First-principles data

the aqueous reaction H2O2 + Ge(OH)3(SnH3) → H2O + Ge(OH)3(OSnH3), undissociated molecules at 1 mol/L in pure water, no explicit solvent
functional: ωB97M-V/SMD//B3LYP-D4
remark: checked against only a few measurements
free-energy change ΔG from reactants to products at 25 °C: -353.6 kJ mol⁻¹
electronic energy of reaction: -367.5 kJ mol⁻¹

4H-carborundum, H_i-V_Si associate, 4H polytype, charge -2, spin 1/2, on the quasi-cubic site of Si, about C1 symmetry, nucleus: C with 3 Si at 1.78 to 1.79 Å, 3.39 Å from the atom with the most spin
functional: r2SCAN on HSE06 geometries
integrated spin magnetization in the atom's Voronoi volume: 0.072 electrons

clean, distorted cubic TaN(100) surface, surface Ta atom (bonded to 5 N, and to In of the adsorbate; 0.6 Å below the adsorbate-free surface's top heavy atom) beside reacted InMe3 (split into CH3In (on Ta) and 2 × CH3 (on Ta)), areal coverage of 0.65 per square nanometer
functional: r2SCAN on r2SCAN+rVV10 geometries
remark: the thin slab distorts; the surface is metastable, as it has a lower form; other products may be lower
initial-state Bader charge of Ta (no core hole): 1.75 e
Ta Bader charge (core-hole state, incl. hole charge): 1.21 e

gas-phase dissociative electron attachment e⁻ + Et2O → CH3CH2OCH2⁻ + CH3, parent molecule: diethyl ether
functional: CCSD(T)//ωB97X-D3(BJ)
remark: not checked against measurements
thermodynamic energy threshold E_thr at 0 K: 3.75 eV